DFT results

Al4P2AsSb in Pmm2 | GFN1-xTB (tight binding) | arithmetic mean of the Voigt and Reuss shear moduli: 28.50 GPa | Young's modulus (Voigt–Reuss–Hill average): 75.30 GPa | Poisson's ratio (Voigt–Reuss–Hill average): 0.321 | calculated Vickers hardness (empirical relation): 4.304 GPa | isotropic aggregate V_P: 5.615 km s⁻¹ | polycrystalline transverse sound velocity: 2.884 km s⁻¹
AlB2 in P6/mmm | rVV10 | wavenumber of the lowest-lying optical phonon at the Brillouin zone centre (negative if imaginary): 272.8 1/cm